[r2SCAN meta-GGA] HfIr2Cu (P4/mmm): density of states at the Fermi level = 0.87 per eV per atom
[r2SCAN meta-GGA] Nb6RuIr (Pm-3): density of states at the Fermi level = 0.53 per eV per atom
[r2SCAN meta-GGA] Cr2Pt9Ge (P4/mmm): density of states at the Fermi level = 1.05 per eV per atom
[r2SCAN+rVV10] CsCeCoSe3 (Cmcm): density of states at the Fermi level = 0.41 per eV per atom
[r2SCAN meta-GGA] MgZr2Zn2 (Cmmm): density of states at the Fermi level = 0.72 per eV per atom
[r2SCAN meta-GGA] LaYGaSi (Amm2): density of states at the Fermi level = 0.52 per eV per atom
[r2SCAN meta-GGA] BaPd2Si2 (Cmcm): density of states at the Fermi level = 0.27 per eV per atom
[r2SCAN meta-GGA] LaAg (Cmcm): density of states at the Fermi level = 0.90 per eV per atom
[r2SCAN meta-GGA] Cr4CP2 (P-62m): density of states at the Fermi level = 0.35 per eV per atom
[r2SCAN meta-GGA] Y16Mg3Rh4Al (R3m): density of states at the Fermi level = 0.73 per eV per atom
[r2SCAN meta-GGA] PdPt2B (Pnma): density of states at the Fermi level = 0.40 per eV per atom
[r2SCAN meta-GGA] Ti4ZnGa5 (P4/m): density of states at the Fermi level = 0.53 per eV per atom
[r2SCAN meta-GGA] Ce2Ni3CuSi4 (P-4m2): density of states at the Fermi level = 0.60 per eV per atom
[r2SCAN meta-GGA] Mo2CrB2 (Immm): density of states at the Fermi level = 0.57 per eV per atom
[r2SCAN meta-GGA] BaPdPtSn2 (P4/nmm): density of states at the Fermi level = 0.51 per eV per atom
[r2SCAN meta-GGA] AcRhPO (P4/nmm): density of states at the Fermi level = 0.29 per eV per atom
[r2SCAN meta-GGA] La12Ni6In (Im-3): density of states at the Fermi level = 0.98 per eV per atom
[r2SCAN meta-GGA] YRhGa4Al (P4/mmm): density of states at the Fermi level = 0.26 per eV per atom
[r2SCAN meta-GGA] Zr2Ni3Ga (P63/mmc): density of states at the Fermi level = 0.72 per eV per atom
[r2SCAN meta-GGA] Zn3InGa3 (P63/mmc): density of states at the Fermi level = 0.35 per eV per atom
[r2SCAN meta-GGA] ScCuBeP2 (P3m1): density of states at the Fermi level = 0.051 per eV per atom
[r2SCAN meta-GGA] Y6Ge2PS3 (C2/m): density of states at the Fermi level = 0.18 per eV per atom
[r2SCAN meta-GGA] Sc2CBi (P63/mmc): density of states at the Fermi level = 0.28 per eV per atom
[r2SCAN meta-GGA] CoPdSb4 (P2/m): density of states at the Fermi level = 0.25 per eV per atom